O4SnV [Cmmm]
functional: r2SCAN+U
calculated Kane energy of the transition across the least direct gap: 0.07 eV
calculated height of the onset of absorption above the band gap: 0.14 eV
birefringence at 589 nm: 0.397
refractive index at 589 nm: 2.66

BaOSZn [Cmcm], gap: HSE06, wavelength: 589, thickness: 500
functional: r²SCAN
calculated Kane energy of the transition across the least direct gap: 1.24 eV

ordered GeTe0.25Se0.75 [Pmn2_1]
functional: r2SCAN+rVV10
calculated Kane energy of the transition across the least direct gap: 1.38 eV

AuPSi [R3m], gap: own, wavelength: 589, thickness: 500
functional: r²SCAN
calculated Kane energy of the transition across the least direct gap: 4.19 eV

Cs2Te2 [Pbam], gap: HSE06, wavelength: 589, thickness: 500
functional: r²SCAN
calculated Kane energy of the transition across the least direct gap: 0.00 eV

anti-PbCl2-type Rb2S
functional: r²SCAN
calculated Kane energy of the transition across the least direct gap: 0.00 eV

LiMnO4Sn [Imma]
functional: r2SCAN+U
calculated Kane energy of the transition across the least direct gap: 0.11 eV
calculated height of the onset of absorption above the band gap: 0.16 eV
birefringence at 589 nm: 0.475
refractive index at 589 nm: 2.04

In8O14Si [Pmc2_1]
functional: r²SCAN
calculated Kane energy of the transition across the least direct gap: 0.04 eV

Gd2O7Zr2 pyrochlore, gap: HSE06, wavelength: 589, thickness: 500
functional: r²SCAN
calculated Kane energy of the transition across the least direct gap: 0.05 eV

Fe2TiO5 [Cmcm]
functional: r2SCAN+U
calculated Kane energy of the transition across the least direct gap: 0.00 eV
calculated height of the onset of absorption above the band gap: 0.11 eV
birefringence at 589 nm: 0.037
refractive index at 589 nm: 2.56
measured: refractive index 2.39 (pseudobrookite, at 589 nm)

As3BiTe6 [R3m], gap: HSE06, wavelength: 193, thickness: 500
functional: r²SCAN
calculated Kane energy of the transition across the least direct gap: 6.07 eV

Ac3O6Tl [Cmc2_1]
functional: r²SCAN
calculated Kane energy of the transition across the least direct gap: 0.20 eV

Bi4O7 [P-1]
functional: r²SCAN
calculated Kane energy of the transition across the least direct gap: 0.07 eV

ClCrLaO4 [C2/m]
functional: r2SCAN+U
calculated Kane energy of the transition across the least direct gap: 0.00 eV
calculated height of the onset of absorption above the band gap: 0.50 eV
birefringence at 589 nm: 0.227
refractive index at 589 nm: 2.33

Bi2O6W [Aea2]
functional: r²SCAN
calculated Kane energy of the transition across the least direct gap: 0.01 eV

K2LiNbSe4 [Fddd]
functional: r2SCAN+rVV10
calculated Kane energy of the transition across the least direct gap: 0.04 eV

BeCu2GeSe4 [I-4]
functional: r²SCAN
calculated Kane energy of the transition across the least direct gap: 1.62 eV

GeLi2SrTe4 [I-42m], gap: HSE06, wavelength: 589, thickness: 500
functional: r²SCAN
calculated Kane energy of the transition across the least direct gap: 0.00 eV

Ga2MgN4Si [Pmn2_1]
functional: r²SCAN
calculated Kane energy of the transition across the least direct gap: 3.85 eV

AsCdPSn [I2_12_12_1]
functional: r²SCAN
calculated Kane energy of the transition across the least direct gap: 4.08 eV

AgPS [Pnma], gap: HSE06, wavelength: 589, thickness: 500
functional: r²SCAN
calculated Kane energy of the transition across the least direct gap: 0.00 eV

O9Sr2V3 [Cc], gap: HSE06, wavelength: 270, thickness: 500
functional: r2SCAN+U
calculated Kane energy of the transition across the least direct gap: 0.00 eV

MgGa2GeN4 [I-42m]
functional: r²SCAN
calculated Kane energy of the transition across the least direct gap: 3.86 eV

CdCu2S2SiTe2 [Fmm2], gap: HSE06, wavelength: 589, thickness: 500
functional: r²SCAN
calculated Kane energy of the transition across the least direct gap: 0.00 eV